Al₂Bi₂Cd₃Te₃ [R3m, No. 160]
functional: r2SCAN+rVV10
ρ_calc: 5.93 g/cm^3
formation energy with respect to competing phases: 13 meV per atom
E_coh per atom: 2.70 eV per atom

Ho2GaSi [P21/m]
functional: DFT (PBEsol)
ρ_calc: 8.21 g/cm^3
formation energy with respect to competing phases: -12 meV per atom
electronic density of states at the Fermi level N(E_F): 0.67 per eV per atom

germanium ditelluride (GeTe₂) [P3̄m1, No. 164]
functional: r2SCAN+rVV10
ρ_calc: 6.69 g/cm^3
formation energy with respect to competing phases: 98 meV per atom
E_coh per atom: 2.97 eV per atom
electronic density of states at the Fermi level N(E_F): 0.50 per eV per atom

CoCu₁₆Mo₇O₃₂ [P1, No. 1]
functional: DFT (r2SCAN)
ρ_calc: 5.22 g/cm^3
formation energy with respect to competing phases: 79 meV per atom
E_coh per atom: 4.82 eV per atom

La2Cu4Ge3As [P4mm]
functional: DFT (r2SCAN)
ρ_calc: 7.55 g/cm^3
formation energy with respect to competing phases: 32 meV per atom
E_coh per atom: 4.43 eV per atom
electronic density of states at the Fermi level N(E_F): 0.15 per eV per atom

Ni₂PtSi [I4/mcm, No. 140]
functional: DFT (r2SCAN)
ρ_calc: 11.83 g/cm^3
formation energy with respect to competing phases: 19 meV per atom
E_coh per atom: 5.40 eV per atom
electronic density of states at the Fermi level N(E_F): 0.27 per eV per atom

B₄CaNb [P6/mmm, No. 191]
functional: DFT (r2SCAN)
ρ_calc: 4.67 g/cm^3
formation energy with respect to competing phases: -1 meV per atom
E_coh per atom: 6.12 eV per atom
electronic density of states at the Fermi level N(E_F): 0.35 per eV per atom

thallium fluoride (TlF) [Pbcm, No. 57]
functional: r2SCAN+rVV10
ρ_calc: 9.07 g/cm^3
formation energy with respect to competing phases: -239 meV per atom
E_coh per atom: 3.51 eV per atom
observed: density = 8.36 g/cm³ (293 K), cohesive energy = 582 kJ/mol (heats of formation)